SnGeO4 [Cmmm], +1% biaxial strain in the (001) plane by PBEsol → longest distance from Sn to its first shell of neighbours 2.100 Å, strain normal to the (001) plane -0.665 %